Simulation summary

Task: estimate the r²SCAN result for the 36 Ga atoms in amorphous Ga-Zn oxide (Ga:Zn = 1:1) (defect-free, quenched sample 2) (remark: not checked against measurements; a learned potential made the glass).
Answer: standard deviation over atoms of the initial-state Ga 1s shift 0.22 eV, lowest initial-state Ga 1s binding-energy shift (relative to their mean) -0.40 eV and highest initial-state Ga 1s binding-energy shift (relative to their mean) 0.47 eV

Task: estimate the r²SCAN result for the 12 Ga atoms in amorphous In-Ga-Zn oxide (In:Ga:Zn = 3:1:2) (defect-free, quenched sample 5) (remark: not checked against measurements; a learned potential made the glass).
Answer: standard deviation over atoms of the initial-state Ga 1s shift 0.22 eV, lowest initial-state Ga 1s binding-energy shift (relative to their mean) -0.30 eV and highest initial-state Ga 1s binding-energy shift (relative to their mean) 0.51 eV

Task: estimate the r²SCAN result for the 12 Ga atoms in amorphous multicomponent oxide with In, Ga and Zn cations in a mole ratio of 1:1:4 (no defects, quench #1) (remark: not checked against measurements; a learned potential made the glass).
Answer: standard deviation over atoms of the initial-state Ga 1s shift 0.20 eV, lowest initial-state Ga 1s binding-energy shift (relative to their mean) -0.27 eV and highest initial-state Ga 1s binding-energy shift (relative to their mean) 0.35 eV

Q: What does r²SCAN give for the 72 Ga atoms in amorphous Ga2O3 (defect-free, quenched sample 4) (remark: not checked against measurements; a learned potential made the glass)?
A: The standard deviation over atoms of the initial-state Ga 1s shift is 0.23 eV, the lowest initial-state Ga 1s binding-energy shift (relative to their mean) is -0.51 eV and the highest initial-state Ga 1s binding-energy shift (relative to their mean) is 0.54 eV.

Task: estimate the r²SCAN result for the 24 Ga atoms in amorphous phase of InGaZnO4 (3 K/ps quench) (no defects, quench #8) (remark: not checked against measurements; a learned potential made the glass).
Answer: standard deviation over atoms of the initial-state Ga 1s shift 0.17 eV, lowest initial-state Ga 1s binding-energy shift (relative to their mean) -0.41 eV and highest initial-state Ga 1s binding-energy shift (relative to their mean) 0.30 eV